Simulation summary

SG4 gives CdZnBeS$_{2}$Se [No. 4] (remark: doubtful: it includes the strain energy of another functional's geometry) an energy of mixing ΔE$_{mix}$ (reference states: Be$_{2}$CdS$_{2}$Se and Zn$_{2}$CdS$_{2}$Se, both in space group Cmc21) of 2.683 meV atom⁻¹.